| formula | symmetry | system | theory | remark | result |
|---|---|---|---|---|---|
| diamond cubic Si | - | niobium interstitial, total magnetic moment 3 μB for q = +2 and 2 μB for q = +1 | HISS + one-dimensional multiphonon theory with HSE06 coupling | such values missed their lab check badly, and real capture can be far faster | hole-capture cross section of the +1 charge state at room temperature, direct multiphonon process 3.5e-20 cm² |
| InGaZnO4 | P2/m | zinc–oxygen divacancy (V_Zn–V_O), cation-ordered structure, O site coordinated by 2 Ga + 2 Zn, average distance 1.99 Å, total magnetic moment 0 μB for q = +2 and 1 μB for q = +1, metastable configuration for q = +1 | HSE06 + one-dimensional multiphonon theory | one charge is never the lowest (negative U); from an extrapolated curve; other routes probably dominate; near or past the s-wave limit, so it only shows fast capture; such values missed their lab check badly, and real capture can be far faster | electron capture cross section by direct multiphonon emission at room temperature for the defect in charge state +2 4.7e-16 cm²; electron capture cross section by direct multiphonon emission at 150 K for the defect in charge state +2 7.3e-19 cm²; electron capture cross section by direct multiphonon emission at 450 K for the defect in charge state +2 5.2e-15 cm²; Cn (300 K, direct multiphonon capture, defect charge q = +2 before capture) 1.1e-08 cm³/s; Ea of the electron capture cross section around 300 K, defect initially in charge state +2 0.18 eV |
| monoclinic HfO2 | P2_1/c | ruthenium interstitial, total magnetic moment 1 μB for q = -1 and 0 μB for q = -2 | r2SCAN + one-dimensional multiphonon theory with HSE06 coupling | one charge is never the lowest (negative U); such values missed their lab check badly, and real capture can be far faster | electron capture cross section by direct multiphonon emission at room temperature for the defect in charge state -1 3.5e-18 cm² |
| hexagonal GaN | - | hydrogen-arsenic pair (H_i–As_N), N↑ − N↓ equivalent to 1 μB at q = 0 and 0 μB at q = -1, higher-lying local minimum at q = 0 | r2SCAN + one-dimensional multiphonon theory with HSE06 coupling | one charge is never the lowest (negative U); other routes probably dominate; such values missed their lab check badly, and real capture can be far faster | hole-capture cross section of the -1 charge state at room temperature, direct multiphonon process 1.4e-17 cm² |